Calculations on AgAlSi2N4 (I-4) with GGA-PBE yield a hole effective mass m_h* harmonically averaged over directions of 1.051 mₑ.
With GGA-PBE, we obtain for orthorhombic Ti₂SnO₆ (C222) (remark: doubtful) a hole effective mass m_h* harmonically averaged over directions of 2.834 mₑ.
Calculations on monoclinic ScLuSi₂O₇ (C2) (at 8 GPa) with TPSS yield a hole effective mass m_h* harmonically averaged over directions of 2.369 mₑ.
With GGA-PBEsol, we obtain for CdZnW2O8 (P2) (remark: doubtful) a hole effective mass m_h* harmonically averaged over directions of 1.050 mₑ.